DFT results

monoclinic Sc₂FeC₂ (001) surface (C2/m, #12), 10.8 Å thick film; r2SCAN+rVV10; net magnetic moment: 0.22 μB per atom
cubic Ba₂YOsO₆ (110) surface (Fm-3m, #225), 8.8 Å thick film; HSE06 (remark: not the ground state); net magnetic moment: 0.25 μB per atom
monoclinic Co₂Pt₅Ni₃ (C2/m, #12); OFR2; net magnetic moment: 0.80 μB per atom
Ta2VFe (P4/mmm); PBEsol+SOC; net magnetic moment: 0.05 μB per atom
monoclinic Ni₇Li₄Cu (Pm, #6); PBEsol; net magnetic moment: 0.18 μB per atom
monoclinic Co₂Ag₂CuRu (C2/m, #12); r²SCAN; net magnetic moment: 0.91 μB per atom
tetragonal SrCuMnGe₂ (100) surface (I-4m2, #119), 6.3 Å thick film; PBEsol; net magnetic moment: 0.60 μB per atom
Sr3Co2O4Cl2 (I4/mmm), (101) surface, 11.4 Å film; LDA; net magnetic moment: 0.41 μB per atom
MgCo3Al2, (110) film, about 8 Å thick, with Tl for the outermost Al; HSE06; net magnetic moment: 0.82 μB per atom
orthorhombic Ti₆MoCo₅ (001) surface (Immm, #71), 6.3 Å thick film; PBEsol; net magnetic moment: 0.00 μB per atom
rhombohedral VSb₃Se₈ (R-3m, #166), sheet, 2L; rVV10; net magnetic moment: 0.09 μB per atom
orthorhombic HfZrMn₃Ge₄ (Fmm2, #42); r²SCAN; net magnetic moment: 0.63 μB per atom